First-principles data

Formula; System; Functional; Remark; Increase in resistance-area product over the clean boundary [fΩ m²]; RA product [fΩ m²]; Mean reflection coefficient for electrons [%]; G/A (Landauer) [×10¹⁵ S/m²]
B solute at the Σ9 (114)[1-10] STGB in bcc Mo; interstitial, 1.19 solute atoms per nm²; PBEsol + Landauer transport; "the same calculation in r2SCAN missed its lab check on pure metals' clean boundaries; may not be converged"; -0.016; 0.825; 51.1; 0.6199
Zn-decorated Σ3(112)/[1-10] STGB in fcc-Cu; substituting for Cu, 1.6 solute atoms per nm²; PBEsol + Landauer transport; "the same calculation in r2SCAN missed its lab check on pure metals' clean boundaries; may not be converged"; 0.005; 0.109; 11.0; 1.004
hcp Ru (10-13)[1-210] symmetrical tilt grain boundary containing Ti; substituting for Ru, 2.25 solute atoms per nm²; PBEsol + Landauer transport; "the same calculation in r2SCAN missed its lab check on pure metals' clean boundaries; may not be converged"; 0.117; 0.437; 43.3; 0.9911